DFT results

At the r²SCAN+rVV10 level, Bi3AsTe3S3 (space group P1) (temperature: 300) shows a κL,c(300 K) from DFT (r2SCAN) + phonon BTE of 1.52 W/m-K.
At the HSE06 level, CdAlSbSe (space group I212121) shows a calculated smallest direct gap of 1.35 eV.
According to Boltzmann equation in r²SCAN, MnScGaS4 (space group Imma) (temperature: 300) (remark: without scattering by electrons or spins) has an isotropic average of the lattice thermal conductivity at room temperature at the r2SCAN level of 5.83 W/m-K, a lattice thermal conductivity along the least conductive direction at room temperature (BTE, r2SCAN) of 5.43 W/m-K and a ratio of maximum to minimum directional lattice thermal conductivity at room temperature from the Boltzmann transport equation with the r2SCAN functional of 1.18.
According to G0W0 from r²SCAN, with spin-orbit coupling where it matters, at 300 K, chalcopyrite ZnSiAs2 (space group I-42d) has an electron DOS effective mass (G0W0) of 0.59 mₑ.
At the r2SCAN level, RaF2 (space group Fm-3m) shows a modulus of elasticity in shear of 22 GPa and a Young's modulus E of 59 GPa.
At the r2SCAN level, K2Ga3 (space group I4/mmm) shows a ρ_calc of 3.49 g/cm³, an energy relative to the most stable decomposition products of -22 meV atom⁻¹ and a cohesive energy Ec of 2.27 eV per atom.
According to r2SCAN, PdZn2 (space group Cmm2) has a bandwidth of hyperbolic dispersion of 0.00 eV, a C*ab of 16, a lightness in CIE L*a*b* colour space of 85, a color coordinate a* of 3, a b* of 16 and a lowest plasma energy Ep over electric-field directions of 2.84 eV.
According to HSE06, monoclinic Sm2MoO6 has a ΔHf of -2.98 eV per atom.